Simulation summary

Task: estimate the DFT-PBE result for Mg2GeSiO6 in R3.
Answer: calculated smallest direct gap 4.698 eV

Q: What does LDA (VWN) give for Cu₂ScGaO₄ in P-3m1, no. 164?
A: The calculated smallest direct gap is 1.536 eV.